- bare W(110), ordered monolayer of the sulfonic acid C4H10O3S (R-SO3H → RSO3* + ½ H2, R = butyl), 4.72 molecules per nm², 1 per cell: rev-vdW-DF2 (remark: not checked against measurements) monolayer formation energy per molecule from the uncoated substrate and the vapor (negative values favorable) -2.75 eV, monolayer formation energy per unit area from the uncoated surface and the gas (negative if favourable) -13.0 eV/nm², work function of the bare surface 5.09 eV
- Si(100)-2×1 with both atoms of every dimer capped by a single H, reaction Si-H* + Hf(NEt2)4 → Si-Hf(NEt2)3* + HNEt2 (ligand exchange on a hydrogen-ended surface), 1.18 nm² cell: rev-vdW-DF2//r2SCAN+rVV10 (remark: not checked against measurements; a lower path may exist; crowded by its periodic images) E$_{a}$ (relative to the adsorbed state) 0.67 eV, energy of the transition state above the separated reactants -0.24 eV, E$_{b}$,rev referenced to the adsorbed products 0.18 eV
- amorphous WO3 with 4.1 OH per nm² (a model of tungsten's native oxide), reaction Hacac → acac* + H* (by O-H scission; Hacac = acetylacetone (enol)), 1.46 nm² cell: ωB97M-V//r2SCAN+rVV10 (remark: not checked against measurements; one patch of a glass that a learned potential made) E(adsorbed products) − E(separated reactants) -1.26 eV
- Ge:B (Fd-3m, [B] = 6.8×10²⁰ cm⁻³, 1.56% of Ge sites), periodic array of neutral dopants, at the undoped r2SCAN lattice, no spin-orbit coupling, conduction band edge taken at L: LAK on r2SCAN geometries (remark: not checked against measurements) no. of itinerant holes per dopant atom 1
- gas-phase reaction SnH3(NEtMe) → SnH4 + MeN=CHMe: ωB97M-V//PBE0-D3(BJ) (remark: not checked against measurements) enthalpy of activation, ΔH‡, at T = 298 K for one step 249.9 kJ mol⁻¹, single-step barrier height in Gibbs free energy at 298 K and 1 bar 252 kJ mol⁻¹, single-step barrier height in Gibbs free energy at 500 K and 1 bar 253 kJ mol⁻¹, single-step barrier height in Gibbs free energy at 700 K and 1 bar 253 kJ mol⁻¹
- gas-phase ion-pair formation e⁻ + nPrCOOH → nPr⁺ (rearranged) + HOCO⁻ + e⁻, parent molecule: butyric acid: ωB97M-V//ωB97X-D3(BJ) (remark: not checked against measurements) thermodynamic threshold (T = 0 K) 9.61 eV
- freestanding GaSe monolayer with one Se vacancy: rev-vdW-DF2 most stable charge state for E$_{F}$ at midgap 0.00 e
- Si$_{3}$N$_{4}$(0001) (β phase, NH$_{2}$: 6.0 nm⁻², NH: 6.0 nm⁻²), N atom (in C6H18HfN3; bonded to 2 C and Hf; accepting an H bond from N; one of 3 alike) of the adsorbed product of the step N-H* + HfCp(NMe2)3 → N-Hf(NMe2)3* + CpH, coverage 0.67 per nm²: r2SCAN+rVV10 (remark: the product may have lower forms) minimum N–C bond length 1.45 Å, max. N-C bond distance 1.46 Å, nitrogen–hafnium bond length 2.12 Å, H···A contact length of the accepted hydrogen bond (D = N) 2.14 Å, height above the topmost non-hydrogen atom of the adsorbate-free surface 2.4 Å
- lone Cu adatom on the Au-alloyed Co(0001) surface, with Au in 25% of top-layer sites: RPBE (remark: not checked against measurements; the added element's arrangement is assumed) hopping barrier along the easiest diffusion direction 0.273 eV
- electron-induced heterolytic cleavage CH$_{3}$CF=CH$_{2}$ → CH$_{2}$CFCH$_{2}$⁺ + H⁻ in the gas phase, parent molecule: 2-fluoropropene: B2GP-PLYP-D3(BJ)//ωB97X-D3(BJ) (remark: not checked against measurements) thermodynamic threshold (T = 0 K) 11.66 eV
- PFBr + Br⁺ + 2e⁻ channel in the electron ionization of gas-phase PFBr$_{2}$: CCSD(T)//ωB97X-D3(BJ) (remark: not checked against measurements) thermodynamic threshold (T = 0 K) 14.39 eV
- a-SiO$_{2}$ surface at a coverage of 4.1 OH/nm², band of the bend of OH bonded to Hf and Si (mixed with the torsion of OH bonded to Si; the lower in wavenumber of 2 such; one mode per cell) at the reacting site before the step O-H* + (O)2HfCl2* → (O)3HfCl* + HCl (earlier: HfCl4 binds at O-H and loses Cl as HCl, then the grafted group loses Cl as HCl to another O-H), 1.5 nm² cell: PBEsol (remark: such values missed their lab check in r2SCAN+rVV10; one small patch, and a learned potential made the glass; less sure, as it couples to atoms that were held) vibrational frequency in the harmonic approximation 536 1/cm